First-principles data

formula  space group  case  functional  remark  result
intermetallic CrFe<sub>5</sub>Al<sub>2</sub>  #139  -  GGA-PBEsol  -  lowest optical-branch frequency at the BZ center (negative for an imaginary mode) 182.6 cm^-1
C<sub>8</sub>H<sub>14</sub>O<sub>4</sub>  #1  -  rVV10  doubtful: the cell may not be fully relaxed  direction-averaged hole mass m<sub>h</sub> (harmonic mean) 4.927 m₀
C<sub>3</sub>H<sub>6</sub>N<sub>8</sub>  #2  +1% biaxial strain in the (001) plane  rVV10  -  strain energy 0.251 meV atom⁻¹; avg. in-plane stress (+ = tension) 0.447 GPa
F<sub>2</sub>KO<sub>8</sub>RbSe<sub>2</sub>  #1  -2% biaxial strain in the (010) plane  PET-MAD-S 1.6 (machine-learned potential)  -  average volume per atom 15.8 Å³/atom
GaGeInTe<sub>4</sub>  -  nanosheet, on the lattice of GeBiGaTe4  GGA-PBEsol  -  theoretical E<sub>g</sub> 0.00 eV
intermetallic CoNi<sub>2</sub>Ga  #123  -1% biaxial strain in the (001) plane  SevenNet-l3i5 (machine-learned potential)  -  lowest optical-branch frequency at the BZ center (negative for an imaginary mode) 143.7 cm^-1
Ca3CoO  Pm-3m  -  GGA-PBEsol  doubtful  net magnetic moment μ 0.14 μB per atom
intermetallic TaIr<sub>3</sub>Al<sub>2</sub>  #194  -  r²SCAN  -  average volume per atom 14.9 Å³/atom
Ca<sub>2</sub>MgZnN (calcium magnesium zinc nitride)  #123  -  optB86b-vdW  -  formation energy per atom -0.56 eV per atom
La<sub>3</sub>CoO (lanthanum cobalt oxide)  #221  -  MVS  -  D(E) averaged from about 0.2 eV below to about 0.2 eV above E<sub>F</sub> 1.144 states/eV per atom; degree of spin polarisation around E<sub>F</sub> -6.04 %; largest local magnetic moment (spin contribution) 2.237 μ_B
Ni3CuInBi  P3m1  -  DFT-LDA  -  D(E) averaged from about 0.2 eV below to about 0.2 eV above E<sub>F</sub> 0.471 states/eV per atom
V<sub>5</sub>Te<sub>4</sub> (vanadium telluride)  #87  at 1.5 GPa  r²SCAN  doubtful  average volume per atom 22.4 Å³/atom
ZrNbSi4C6  Pmm2  -  MACE-MPA-0 (machine-learned potential)  -  G<sub>VRH</sub> 40.06 GPa; E<sub>Hill</sub> 112.2 GPa; ν (Hill average) 0.400; polycrystalline longitudinal sound velocity 7.500 km/s; shear sound speed (polycrystalline) 3.065 km/s; Debye temperature from elastic wave velocities 451.7 K
AgAs<sub>6</sub>C<sub>8</sub>Cu  #8  -  r2SCAN+D3(BJ)  -  mass density 4.836 g/cm3; avg. NN distance r<sub>NN</sub> 1.665 Å; unit-cell edge length a 12.13 Å; cell length b 7.439 Å; length of lattice vector c 6.100 Å; conventional-cell β 116.6 °
intermetallic Sc<sub>6</sub>Ru<sub>3</sub>Ir<sub>2</sub>  #71  -  GGA-PBEsol  -  average volume per atom 17.3 Å³/atom
intermetallic Fe<sub>3</sub>GaCd<sub>2</sub>  #123  -  DFT-LDA  doubtful: it relaxed to a cell whose proportions differ from the given one's by over 8%  net magnetic moment μ 0.96 μB per atom
intermetallic ScPtCuAl  #216  -  HSE12s  -  D(E) averaged from about 0.2 eV below to about 0.2 eV above E<sub>F</sub> 0.386 states/eV per atom; Fermi-surface average of v<sub>F</sub> 6.846 10⁵ m/s
D019 Co<sub>3</sub>Mo  #194  -  GGA-PBEsol  -  D(E) averaged from about 0.2 eV below to about 0.2 eV above E<sub>F</sub> 0.830 states/eV per atom; degree of spin polarisation around E<sub>F</sub> -1.52 %; largest local magnetic moment (spin contribution) 0.309 μ_B
Si2C3  C2/m  +2% uniaxial strain along [100]  PBEsol+D3(BJ)  -  average volume per atom 10.0 Å³/atom
Fe2InGa3Se8  C2  no spin  GGA-PBEsol  -  average volume per atom 23.7 Å³/atom
intermetallic Zr<sub>3</sub>TaNb<sub>8</sub>  #160  on the lattice of Zr3TaCr8  GGA-PBEsol  -  D(E) averaged from about 0.4 eV below to about 0.4 eV above E<sub>F</sub> 0.883 states/eV per atom
AlAsPSb  #8  -  vdW-DF2  doubtful: it includes the strain energy of another functional's geometry  formation energy per atom -0.12 eV per atom
MgZnS2  P-4m2  +1.5% biaxial strain in the (001) plane  WC  -  theoretical E<sub>g</sub> 2.41 eV
Lu<sub>6</sub>O<sub>6</sub>S<sub>2</sub>Se  #162  -  MACE-MPA-0 (machine-learned potential)  -  G<sub>VRH</sub> 73.72 GPa; E<sub>Hill</sub> 184.2 GPa; C11 233.7 GPa; C12 90.77 GPa; C13 66.67 GPa; C33 195.8 GPa